Simulation summary

[r²SCAN+D3(BJ)-ATM] cesium lithium phosphide Cs₃Li₃P₂ (No. 166): lowest zone-center optical phonon frequency (negative if imaginary) = 37.47 cm⁻¹, average high-frequency dielectric constant = 5.170, isotropically averaged refractive index n(λ → ∞) = 2.274
[HSE06] strontium aluminum fluoride SrAlF₆ (No. 225), ε_biax = +2.4% in the (001) plane: lowest zone-center optical phonon frequency (negative if imaginary) = 52.21 cm⁻¹
[PBEsol] B19 MoIr (Pmma), -3% uniaxial strain along [001]: lowest zone-center optical phonon frequency (negative if imaginary) = 98.19 cm⁻¹
[r²SCAN] Cs₂HgGeS₄ (No. 5): lowest zone-center optical phonon frequency (negative if imaginary) = 37.55 cm⁻¹, average high-frequency dielectric constant = 4.428, isotropically averaged refractive index n(λ → ∞) = 2.104
[PET-OMat-S (machine-learned potential)] In₅B₂PSb₆ (No. 160): lowest zone-center optical phonon frequency (negative if imaginary) = 18.39 cm⁻¹
[PBEsol] Zr₂Si₃C₅ (No. 119): lowest zone-center optical phonon frequency (negative if imaginary) = 50.27 cm⁻¹
[LDA] RbLi2ScAs2 (P-3m1): lowest zone-center optical phonon frequency (negative if imaginary) = 68.72 cm⁻¹
[PBEsol] rubidium lithium scandium antimonide RbLi₂ScSb₂ (No. 164): lowest zone-center optical phonon frequency (negative if imaginary) = 57.02 cm⁻¹, orientation-averaged phonon thermal conductivity at 300 K = 0.960 W/(m K), κL (⊥ c, 300 K) = 1.186 W/(m K), c-axis κ_lat at 300 K = 0.508 W/(m K), direction-averaged lattice contribution to the thermal conductivity at 300 K with every element isotopically pure = 0.969 W/(m K)